[HSE06] CuAl₀.₅In₀.₅Te₂ (space group I4̄2d, #122), substitutionally disordered alloy: energy gap to the conduction band edge at the zone-boundary point k = (0.5, 0.5, 0) = 1.82 eV, separation between the VBM and the conduction-band edge close to wave vector (0.06, 0, 1) = 2.00 eV
[HSE06] Al0.369Ga0.631P (space group F-43m), random alloy: separation between the VBM and the conduction-band edge close to wave vector (0.85, 0, 0) = 2.33 eV